Simulation summary

Within PBE0@PBE, K3B2Nb3O12 (P31m, No. 157) (+2.4% isotropic strain within the (0001) plane) is found to have a computed band gap of 4.6 eV.